{"formula": "a free-standing (011) film of 8 cation layers cut from polar orthorhombic (Pca21) Hf0.5Zr0.5O2", "case": "polar axis c, Hf and Zr in alternate planes, with 3 HCl taken up on each face per 37 Å² cell", "xc": "one-shot HSE06 on r2SCAN+rVV10 orbitals and geometries", "remark": "not checked against measurements; it may have no barrier to the lower form; some molecules are loosely bound and turn easily; sensitive to the arrangement of H; only metastable; the k-mesh can miss a band edge", "ionization potential E_vac − E_VBM at the positively polarized surface [eV]": 7.52, "electron affinity (EA) on the face with negative polarisation charge [eV]": 4.04, "calculated energy gap (counting any surface states) [eV]": 4.10}
{"formula": "slab model of the orthorhombic Pca21 ZrO2 (111) surface (free-standing, 6 cation layers)", "case": "polar axis c, with 1 × (OH⁻ added on the positive face and H⁺ added on the negative face) per 46 Å² cell", "xc": "one-shot HSE06 on r2SCAN+rVV10 orbitals and geometries", "remark": "this method missed its lab check; sensitive to the arrangement of H; the k-mesh can miss a band edge", "ionisation potential from the bulk valence band maximum at the positively polarised face [eV]": 7.62, "ionisation potential from the bulk valence band maximum at the negatively polarised face [eV]": 7.18}
{"formula": "free-standing α-PbO2-type (Pbcn) GeO2(110) slab with 2 cation layers", "case": "indexed on a 4.3 × 5.3 × 4.8 Å cell, bare", "xc": "HSE06 on r2SCAN+rVV10 geometries", "remark": "this method missed its lab check; the k-mesh can miss a band edge", "IE from the bulk valence band edge (two-face mean) [eV]": 9.13}
{"formula": "freestanding (112)-oriented tetragonal HfO2 (P42/nmc) thin film with a thickness of 8 cation layers", "case": "indexed on a 3.6 × 3.6 × 5.2 Å cell, with 3 × (O replaced by 2 F) on each face per 36 Å² cell", "xc": "r2SCAN+rVV10", "remark": "not checked against measurements; it may have no barrier to the lower form; only metastable; the k-mesh can miss a band edge", "depth of the valence band maximum below the higher of the two surface vacuum levels [eV]": 9.99, "ionization potential (IP) at the face with the lower vacuum level [eV]": 9.94, "EA (higher-vacuum-level surface) [eV]": 4.96, "EA (lower-vacuum-level face) [eV]": 4.91}
{"formula": "a free-standing (010) film of 6 cation layers cut from polar orthorhombic (Pca21) HfO2", "case": "polar axis c, 2×1 cell, bare, doped with 2 Gd for Hf and 1 O vacancy per 53 Å² cell, dopants in the second cation layer at the face with the higher vacuum level before doping", "xc": "r2SCAN+rVV10", "remark": "not checked against measurements; the k-mesh can miss a band edge; 4f levels left out", "ionization potential, face with the higher vacuum level before doping [eV]": 7.71, "IE at the face with the lower vacuum level in the undoped film [eV]": 8.15, "EA, face with the higher undoped vacuum level [eV]": 3.37, "EA at the face with the lower vacuum level prior to doping [eV]": 3.81, "calculated energy gap (counting any surface states) [eV]": 4.34}
{"formula": "unsupported (001) nanosheet comprising 6 cationic layers of m-ZrO2 (P21/c)", "case": "2×1 cell, bare, doped with 1 La for Zr and 1 interstitial H per 54 Å² cell, dopants in the middle layers", "xc": "one-shot HSE06 on r2SCAN+rVV10 orbitals and geometries", "remark": "not checked against measurements; the k-mesh can miss a band edge", "depth of the valence band maximum below the higher of the two surface vacuum levels [eV]": 8.88, "ionization potential (IP) at the face with the lower vacuum level [eV]": 8.71, "EA (higher-vacuum-level surface) [eV]": 3.48, "EA (lower-vacuum-level face) [eV]": 3.32, "calculated energy gap (counting any surface states) [eV]": 5.40}
{"formula": "free-standing 8-cation-layer (11-20) slab of hexagonal P-3m1 La2O3", "case": "indexed on a 3.9 × 3.9 × 6.1 Å cell, with 2 HF taken up on each face per 41 Å² cell", "xc": "r2SCAN+rVV10", "remark": "the same calculation in HSE06 missed its lab check; sensitive to the arrangement of H; the k-mesh can miss a band edge", "IE from the bulk valence band edge (two-face mean) [eV]": 5.18}
{"formula": "free-standing fluorite-type CeO2 (Fm-3m) nanosheet with (111) faces and 5 cation layers", "case": "with 2 × (O added as a peroxide) on each face per 51 Å² cell", "xc": "one-shot HSE06 on r2SCAN+rVV10 orbitals and geometries", "remark": "this method missed its lab check; the k-mesh can miss a band edge", "IE from the bulk valence band edge (two-face mean) [eV]": 8.02}
{"formula": "free-standing TiO2 in the rutile structure (P42/mnm, (101) slab, thickness = 6 cation layers)", "case": "2×1 cell, with 1 × (O replaced by 2 Cl) on each face per 50 Å² cell", "xc": "r2SCAN+rVV10", "remark": "the same calculation in HSE06 missed its lab check; the k-mesh can miss a band edge", "IE from the bulk valence band edge (two-face mean) [eV]": 8.09}